DFT results

We ran DFT (r2SCAN) on Zr3Be4B4 (space group I4/mmm) and found that its magnetic moment per atom is 0.00 μB per atom.
When LiCa6Ni3O12 (space group R-3) is calculated with DFT (r2SCAN), the volume is 11.1 Å³ per atom.